PET-OMat-S (machine-learned potential) predicts that intermetallic MoW₆Al (R-3m, rhombohedral) has a shear modulus (Hill average) of 106.6 GPa, a Young's modulus (Hill average) of 281.6 GPa, an elastic constant C11 of 421.5 GPa, an elastic constant C12 of 195.8 GPa, an elastic constant C13 of 169.0 GPa and an elastic constant C33 of 443.8 GPa.

rVV10 gives C₄Br₄S₃ (P-1, triclinic) a shear modulus (Hill average) of 6.16 GPa, a Young's modulus (Hill average) of 16.27 GPa and a Poisson's ratio (Hill average) of 0.320.

DFT (PBEsol) predicts that Sr2HfPbO6 (R3) has a shear modulus (Hill average) of 45.55 GPa, a Young's modulus (Hill average) of 122.8 GPa, an elastic constant C11 of 251.7 GPa, an elastic constant C12 of 120.9 GPa and an elastic constant C13 of 88.33 GPa.

PET-MAD-S 1.6 (machine-learned potential) gives In4BiSe3 (I4/mmm) a shear modulus (Hill average) of 24.12 GPa, a Young's modulus (Hill average) of 63.25 GPa, an elastic constant C11 of 94.82 GPa, an elastic constant C12 of 29.68 GPa, an elastic constant C13 of 36.13 GPa and an elastic constant C33 of 111.7 GPa.

PET-MAD-S 1.6 (machine-learned potential) gives HfRu4Ge3 (Pmmm) a shear modulus (Hill average) of 107.6 GPa, a Young's modulus (Hill average) of 273.7 GPa, a Poisson's ratio (Hill average) of 0.272, a longitudinal speed of sound in a polycrystal of 5.465 km/s, a transverse speed of sound in a polycrystal of 3.061 km/s and an elastic Debye temperature of 416.3 K.

MACE-MPA-0 (machine-learned potential) predicts that cubic ZrO2 (Fm-3m) has a shear modulus (Hill average) of 81.94 GPa, a Young's modulus (Hill average) of 219.8 GPa, a Poisson's ratio (Hill average) of 0.342, a longitudinal speed of sound in a polycrystal of 7.554 km/s, a transverse speed of sound in a polycrystal of 3.707 km/s and an elastic Debye temperature of 550.0 K. In experiments on ZrO2 (Fm-3m), the Young's modulus is 210 GPa (cubic) and the Poisson's ratio is 0.31 (cubic, 298 K). In experiments on ZrO2 (monoclinic, P21/c), the shear modulus is 96.3 GPa (polycrystal, 298 K). In experiments on ZrO2 (phase not stated), the longitudinal speed of sound is 7020 m/s (ceramic, sample density 5.70 g/cm3) and the transverse speed of sound is 3660 m/s (ceramic, sample density 5.70 g/cm3).

PET-MAD-S 1.6 (machine-learned potential) gives V₂CS (P6₃/mmc, hexagonal) a shear modulus (Hill average) of 107.3 GPa, a Young's modulus (Hill average) of 268.4 GPa, an elastic constant C11 of 304.8 GPa, an elastic constant C12 of 112.9 GPa, an elastic constant C13 of 106.5 GPa and an elastic constant C33 of 355.1 GPa.

DFT (r2SCAN) gives intermetallic Ca₂MgCo₂ (Immm, orthorhombic) (constrained to the Ca₂MgRh₂ lattice) (remark: doubtful) a shear modulus (Hill average) of 19.71 GPa, a Young's modulus (Hill average) of 51.83 GPa, a Poisson's ratio (Hill average) of 0.314, a longitudinal speed of sound in a polycrystal of 4.582 km/s, a transverse speed of sound in a polycrystal of 2.384 km/s and an elastic Debye temperature of 286.6 K.

DFT (r2SCAN) gives Ga₃AlAsBi₃ (Pmm2, orthorhombic) (constrained to the Ga₃AlPBi₃ lattice) a shear modulus (Hill average) of 28.60 GPa, a Young's modulus (Hill average) of 73.18 GPa, a Poisson's ratio (Hill average) of 0.279, a longitudinal speed of sound in a polycrystal of 3.712 km/s, a transverse speed of sound in a polycrystal of 2.054 km/s and an elastic Debye temperature of 222.5 K.

PET-OMat-S (machine-learned potential) predicts that La2Zn5Ga3 (P-4m2) has a shear modulus (Hill average) of 33.31 GPa, a Young's modulus (Hill average) of 85.92 GPa, an elastic constant C11 of 111.8 GPa, an elastic constant C12 of 34.73 GPa, an elastic constant C13 of 56.77 GPa and an elastic constant C33 of 92.15 GPa.

PET-OMat-S (machine-learned potential) predicts that intermetallic SrPd₂GaAl (I-4m2, tetragonal) has a shear modulus (Hill average) of 19.85 GPa, a Young's modulus (Hill average) of 54.40 GPa, an elastic constant C11 of 92.50 GPa, an elastic constant C12 of 51.46 GPa, an elastic constant C13 of 62.97 GPa and an elastic constant C33 of 92.79 GPa.

SevenNet-0 (machine-learned potential) predicts that LaMn3O4 (Pm-3n) has a shear modulus (Hill average) of 38.73 GPa, a Young's modulus (Hill average) of 100.5 GPa, an elastic constant C11 of 180.2 GPa, an elastic constant C12 of 33.96 GPa, an elastic constant C44 of 24.58 GPa and a Poisson's ratio (Hill average) of 0.297.

PET-OMat-S (machine-learned potential) predicts that intermetallic Nb₆Au₇ (R-3m, rhombohedral) has a shear modulus (Hill average) of 29.92 GPa, a Young's modulus (Hill average) of 84.73 GPa, an elastic constant C11 of 209.7 GPa, an elastic constant C12 of 158.4 GPa, an elastic constant C13 of 131.5 GPa and an elastic constant C33 of 248.0 GPa.

SevenNet-l3i5 (machine-learned potential) predicts that intermetallic VIrRhCo (Pmmm, orthorhombic) has a shear modulus (Hill average) of 115.7 GPa, a Young's modulus (Hill average) of 299.6 GPa, a Poisson's ratio (Hill average) of 0.295, a longitudinal speed of sound in a polycrystal of 5.571 km/s, a transverse speed of sound in a polycrystal of 3.003 km/s and an elastic Debye temperature of 423.3 K.

MACE-MPA-0 (machine-learned potential) predicts that HgCu₂GeS₄ (P1, triclinic) has a shear modulus (Hill average) of 14.70 GPa, a Young's modulus (Hill average) of 39.45 GPa, a highest zone-centre vibration of the computed cell of 332.2 cm⁻¹, an energy relative to the I-42m order of 77.60 meV/atom, a Poisson's ratio (Hill average) of 0.342 and a longitudinal speed of sound in a polycrystal of 3.407 km/s.

PET-OMAD-S (machine-learned potential) predicts that the magnesium indium aluminum telluride MgInAlTe₄ (I-4, tetragonal) has a shear modulus (Hill average) of 14.40 GPa, a Young's modulus (Hill average) of 35.01 GPa, an elastic constant C11 of 35.89 GPa, an elastic constant C12 of 17.12 GPa, an elastic constant C13 of 14.33 GPa and an elastic constant C33 of 25.32 GPa.

DFT (r2SCAN) gives ordered Cd₀.₆Hg₀.₄S₀.₂Te₀.₈ (R3m, rhombohedral) a shear modulus (Hill average) of 14.10 GPa, a Young's modulus (Hill average) of 38.11 GPa, an elastic constant C11 of 65.88 GPa, an elastic constant C12 of 32.90 GPa and an elastic constant C13 of 28.91 GPa.

SevenNet-l3i5 (machine-learned potential) gives SrSbAsO6 (P-31m) a shear modulus (Hill average) of 47.21 GPa, a Young's modulus (Hill average) of 121.7 GPa, a highest zone-centre vibration of the computed cell of 697.1 cm⁻¹, an energy relative to the P312 order of 23.28 meV/atom, a Poisson's ratio (Hill average) of 0.289 and a longitudinal speed of sound in a polycrystal of 5.636 km/s.

MACE-MPA-0 (machine-learned potential) predicts that the manganese iron silicide MnFe₃Si₄ (R3, rhombohedral) has a shear modulus (Hill average) of 122.1 GPa, a Young's modulus (Hill average) of 293.6 GPa, an elastic constant C11 of 323.3 GPa, an elastic constant C12 of 78.26 GPa, an elastic constant C13 of 83.19 GPa and an elastic constant C33 of 344.1 GPa.

DFT (PBEsol) predicts that the cesium zinc iodide Cs₂ZnI₄ (P2₁/m, monoclinic) (constrained to the Cs₂CdI₄ lattice) has a shear modulus (Hill average) of 2.92 GPa, a Young's modulus (Hill average) of 7.35 GPa, a Poisson's ratio (Hill average) of 0.262, a longitudinal speed of sound in a polycrystal of 1.468 km/s and a transverse speed of sound in a polycrystal of 0.834 km/s.

SevenNet-0 (machine-learned potential) gives Mn4CoNi7Al4 (P-43m) a shear modulus (Hill average) of 34.34 GPa, a Young's modulus (Hill average) of 95.80 GPa, an elastic constant C11 of 163.9 GPa, an elastic constant C12 of 146.1 GPa, an elastic constant C44 of 76.81 GPa and a Poisson's ratio (Hill average) of 0.395.

PET-OMat-S (machine-learned potential) predicts that MnAu9Co2 (P4/mmm) has a shear modulus (Hill average) of 20.02 GPa, a Young's modulus (Hill average) of 57.06 GPa, an elastic constant C11 of 142.3 GPa, an elastic constant C12 of 117.6 GPa, an elastic constant C13 of 120.5 GPa and an elastic constant C33 of 142.6 GPa.

PET-OMat-S (machine-learned potential) predicts that intermetallic CoCu₃ (Cmmm, orthorhombic) has a shear modulus (Hill average) of 59.58 GPa, a Young's modulus (Hill average) of 158.3 GPa, a Poisson's ratio (Hill average) of 0.328, a longitudinal speed of sound in a polycrystal of 5.098 km/s, a transverse speed of sound in a polycrystal of 2.577 km/s and an elastic Debye temperature of 380.5 K.

PET-OMAD-S (machine-learned potential) gives Ag₂BeSiS₄ (P1, triclinic) a shear modulus (Hill average) of 22.88 GPa, a Young's modulus (Hill average) of 62.01 GPa, a highest zone-centre vibration of the computed cell of 641.6 cm⁻¹, an energy relative to the I-4 order of 36.25 meV/atom, a Poisson's ratio (Hill average) of 0.355 and a longitudinal speed of sound in a polycrystal of 4.900 km/s.

PET-OMat-S (machine-learned potential) predicts that intermetallic FeMnPt₄Ni₄ (P4mm, tetragonal) (remark: not the ground state) has a shear modulus (Hill average) of 93.01 GPa, a Young's modulus (Hill average) of 246.5 GPa, an elastic constant C11 of 407.5 GPa, an elastic constant C12 of 154.7 GPa, an elastic constant C13 of 186.8 GPa and an elastic constant C33 of 272.4 GPa.

SevenNet-l3i5 (machine-learned potential) gives intermetallic Nb₂Pt (P4/nmm, tetragonal) a shear modulus (Hill average) of 36.39 GPa, a Young's modulus (Hill average) of 102.3 GPa, an elastic constant C11 of 227.8 GPa, an elastic constant C12 of 174.7 GPa, an elastic constant C13 of 153.8 GPa and an elastic constant C33 of 221.5 GPa.

PET-MAD-S 1.6 (machine-learned potential) gives SnZnBeGeP₄ (Ama2, orthorhombic) a shear modulus (Hill average) of 47.25 GPa, a Young's modulus (Hill average) of 116.6 GPa, a highest zone-centre vibration of the computed cell of 558.9 cm⁻¹, an energy relative to the I-4 order of 26.92 meV/atom, a Poisson's ratio (Hill average) of 0.234 and a longitudinal speed of sound in a polycrystal of 5.807 km/s.

SevenNet-0 (machine-learned potential) gives NaBaSeF (P4/nmm, tetragonal) a shear modulus (Hill average) of 16.54 GPa, a Young's modulus (Hill average) of 43.08 GPa, an elastic constant C11 of 73.93 GPa, an elastic constant C12 of 20.99 GPa, an elastic constant C13 of 24.89 GPa and an elastic constant C33 of 44.58 GPa.

PET-OMat-S (machine-learned potential) gives LiAgPbSe2 (P2/c) a shear modulus (Hill average) of 11.27 GPa, a Young's modulus (Hill average) of 30.05 GPa, a Poisson's ratio (Hill average) of 0.333, a longitudinal speed of sound in a polycrystal of 2.683 km/s, a transverse speed of sound in a polycrystal of 1.342 km/s and an elastic Debye temperature of 152.3 K.

DFT (PBEsol) predicts that NaCaTlSi (F-43m) has a shear modulus (Hill average) of 23.07 GPa, a Young's modulus (Hill average) of 57.46 GPa, an elastic constant C11 of 66.58 GPa, an elastic constant C12 of 23.18 GPa, an elastic constant C44 of 24.03 GPa and a Poisson's ratio (Hill average) of 0.246.

DFT (PBEsol) gives CdSnSSe (Pmmn, orthorhombic) (constrained to the SnGeSSe lattice) a shear modulus (Hill average) of 25.23 GPa, a Young's modulus (Hill average) of 67.89 GPa, a Poisson's ratio (Hill average) of 0.345, a longitudinal speed of sound in a polycrystal of 4.100 km/s, a transverse speed of sound in a polycrystal of 1.993 km/s and an elastic Debye temperature of 236.7 K.

SevenNet-0 (machine-learned potential) gives AuRhSe2 (P63/mmc) a shear modulus (Hill average) of 15.10 GPa, a Young's modulus (Hill average) of 42.81 GPa, an elastic constant C11 of 97.18 GPa, an elastic constant C12 of 66.94 GPa, an elastic constant C13 of 78.89 GPa and an elastic constant C33 of 183.3 GPa.